Simulation summary

With r2SCAN+rVV10, we obtain for CsSiTe3 (Cc) a second-order elastic constant C46 of -0.2 GPa. Calculations on BaCuBS3 (C2/m) with DFT (r2SCAN) yield a K0 of 34 GPa.